r2SCAN+rVV10 gives Bi4RuI2 (space group I4/m) an electron effective mass of 0.72 m_e. r2SCAN+rVV10 predicts that HfBr3 (space group P63/mcm) has an average volume per atom of 29.8 Å³/atom. r2SCAN gives Ru2TaTi (space group R-3m) a decomposition energy (negative if stable) of 38 meV atom⁻¹ and a total density of states (TDOS) at EF of 0.83 per eV per atom. G0W0@r2SCAN predicts that cadmium germanium nitride (CdGeN2) (space group I-42d) has a smallest direct energy gap from single-shot GW with r²SCAN orbitals and eigenvalues of 2.09 eV and a direct QP gap minus fundamental QP gap (G_0W_0 from r2SCAN) of 0.00 eV. PBE gives YZrBi (space group I4/mmm) a density of 8.08 g/cc, a decomposition energy (negative if stable) of 31 meV atom⁻¹, an energy of cohesion of 4.89 eV/atom and a total density of states (TDOS) at EF of 1.10 per eV per atom. HSE06+D3 predicts that CdNH3I (space group R-3m) has a computed minimum direct energy gap of 2.48 eV and a density of 4.32 g/cc. HSE06 gives Zn2MgO3 (space group Cmc21) a ΔEf of -1.94 eV/atom. LDA gives W4LuNa5O16 (space group C2/m) a magnetic moment of 0.00 μB/atom. r2SCAN predicts that In4RhCa (space group Pmma) has an average volume per atom of 23.0 Å³/atom. phonons alone in PBEsol, at 300 K predicts that SrN2 (space group I4/mmm) has an electronic mean free path ℓ at room temperature of 9.3 nm. r2SCAN+rVV10, from the Fermi surface predicts that Bi2Zn3Au4 (space group I4/mmm) has a ⟨ωp⟩ of 5.48 eV. r2SCAN predicts that Th3C2N (space group P-3m1) has an average volume per atom of 18.8 Å³/atom.